Computed values

With HISS, we obtain for interstitial H near the interface of SiO2 on Si(111) (0.1 Å into the amorphous SiO2 from interface 1, bonded to 2 Si at charge +1, bonded to 1 Si at charge -1) (remark: one site in one model; a metastable level in HSE06; the same calculation in HSE06 missed its lab check) a transition level above valence band of Si (+1/0) of 0.87 eV and a transition level above valence band of Si (0/-1) of 1.02 eV.